crystal & space group & method & result \\
\hline
CaCdUF$_8$ & I-4m2 & r2SCAN+U & occupation n_4d per Cd atom 10; mean energy of the filled cadmium 4d states measured from the valence band edge -7.54 eV; occupation n_6d per U atom 1.1; mean energy of the filled uranium 6d states measured from the valence band edge -5.46 eV; occupation n_5f per U atom 2.6; mean energy of the filled uranium 5f states measured from the valence band edge -1.01 eV \\
C$_{15}$H$_{14}$N$_2$O & P-1 & r2SCAN+rVV10 & formation energy relative to the convex hull 150 meV/atom; energy of cohesion 5.13 eV/atom; theoretical density 1.39 g/cm3 \\
C$_8$H$_{10}$N$_4$O$_5$ & P-1 & r2SCAN+rVV10 & shear elastic modulus 7.0 GPa; elastic modulus (E) 18.9 GPa; Poisson's ratio ν 0.34; theoretical density 1.66 g/cm3; incompressibility K 18.5 GPa; universal anisotropic index 1.4 \\
CaIrPdGe$_2$ & I-4m2 & DFT-r2SCAN & density of states at the Fermi level 0.55 per eV per atom \\
Ba$_3$SiAs$_4$ & Pnma & r2SCAN+rVV10 & occupation n_5p per Ba atom 6.0; mean energy of the filled barium 5p states measured from the valence band edge -13.03 eV; occupation n_3p per Si atom 2.5; occupation n_4s per As atom 1.7; mean energy of the filled arsenic 4s states measured from the valence band edge -9.73 eV; occupation n_4p per As atom 4.3 \\
CuBe$_2$GaTe$_4$ & I-42m & GW (G0W0@r2SCAN) & renormalisation factor Z at the valence-band maximum 0.76; quasiparticle weight at the conduction band minimum 0.79 \\
NaZnUN3 & P21/m & DFT-r2SCAN & electron effective mass along the b axis 4.8 m_0; electron mass 8° off the a-axis 7.5 m_0; electron effective mass along a direction 8° from the reciprocal axis c* 18 m_0 \\
BiSn$_5$Te$_4$ & I4/mmm & r2SCAN+rVV10 & average Bader volume per Bi atom 34.9 Å³; average Bader volume per Sn atom 26.2 Å³; average Bader volume per Te atom 37.0 Å³ \\